With r2SCAN+rVV10, we obtain for monoclinic Tl3AmSe3 (thallium americium selenide) (P21/m, monoclinic) an abs(m_spin) on Am (SOC) of 5.78 μB and a total spin magnetic moment with spin-orbit coupling of 5.85 μB per formula unit. Calculations on tetragonal Sr2Pb2Cu2RuO8Cl (P4/mmm, tetragonal) with r²SCAN yield an abs(m_spin) on Cu (SOC) of 0.53 μB and an abs(m_spin) on Ru (SOC) of 1.41 μB. With r2SCAN+rVV10, we obtain for K3Pa2NpSe6 (C2/m) an abs(m_spin) on Pa (SOC) of 1.22 μB and an abs(m_spin) on Np (SOC) of 3.65 μB. With r2SCAN+U, we obtain for monoclinic Cu2AuF6 (copper gold fluoride) (C2/c, monoclinic) an abs(m_spin) on Cu (SOC) of 0.74 μB and an abs(m_spin) on Au (SOC) of 0.53 μB. With r²SCAN, we obtain for tetragonal MgCrIr4Ga2 intermetallic (P4/mmm, tetragonal) an abs(m_spin) on Cr (SOC) of 2.51 μB. Calculations on tetragonal KEuAg2Te4 (potassium europium silver telluride) (P4mm, tetragonal) with r2SCAN+rVV10 yield an abs(m_spin) on Eu (SOC) of 6.76 μB and a total spin magnetic moment with spin-orbit coupling of 6.69 μB per formula unit. Calculations on Pb2CuCl6 (P21/c) with r2SCAN+rVV10 yield an abs(m_spin) on Cu (SOC) of 0.58 μB and a total spin magnetic moment with spin-orbit coupling of 1.00 μB per formula unit. Calculations on BaWF5 (C2/c) with r2SCAN+U yield an abs(m_spin) on W (SOC) of 1.44 μB. Calculations on tetragonal Ta2MnRh9 intermetallic (P4/mmm, tetragonal) with r²SCAN yield an abs(m_spin) on Mn (SOC) of 3.82 μB and a total spin magnetic moment with spin-orbit coupling of 3.33 μB per formula unit. With r2SCAN+rVV10, we obtain for monoclinic Ag2PbRuBr8 (silver lead ruthenium bromide) (P2/m, monoclinic) an abs(m_spin) on Ru (SOC) of 0.97 μB. With r²SCAN, we obtain for tetragonal MnPd6Sn intermetallic (P4/mmm, tetragonal) an abs(m_spin) on Mn (SOC) of 4.18 μB and a total spin magnetic moment with spin-orbit coupling of 4.60 μB per formula unit. With r2SCAN+U+rVV10, we obtain for monoclinic KTl3V2Cl9 (potassium thallium vanadium chloride) (C2/m, monoclinic) an abs(m_spin) on V (SOC) of 2.08 μB. Calculations on monoclinic Sr6IrIn2 intermetallic (P21/c, monoclinic) with r²SCAN yield an abs(m_spin) on In (SOC) of 0.28 μB and a total spin magnetic moment with spin-orbit coupling of 0.97 μB per formula unit. Calculations on rhombohedral CoPuF6 (cobalt plutonium fluoride) (R-3, rhombohedral) with r2SCAN+U yield an abs(m_spin) on Co (SOC) of 2.65 μB, an abs(m_spin) on Pu (SOC) of 3.35 μB and a total spin magnetic moment with spin-orbit coupling of 0.84 μB per formula unit. With r²SCAN, we obtain for ScHfCo2 (P4/mmm) an abs(m_spin) on Sc (SOC) of 0.29 μB, an abs(m_spin) on Hf (SOC) of 0.26 μB, an abs(m_spin) on Co (SOC) of 1.24 μB and a total spin magnetic moment with spin-orbit coupling of 1.15 μB per formula unit. Calculations on Ac6PuO12 (R-3) with r2SCAN+U yield an abs(m_spin) on Pu (SOC) of 2.02 μB and a total spin magnetic moment with spin-orbit coupling of 1.88 μB per formula unit.